formula  case  theory  remark  stored defect energy after relaxation [eV]
HfO2 (hafnium oxide)  knocked-on hafnium atom, monoclinic baddeleyite, a < b < c, β = 99°, bonded to 7 O, 192-atom supercell at 0 K, recoil along [0.39 -0.19 -1], 57° from pointing at a bonded neighbour, impact parameter 1.2 Å to the O atom 3.5 Å ahead, single trajectory at 42.8 eV recoil energy  RPBE on r2SCAN geometries  not checked against measurements  2.84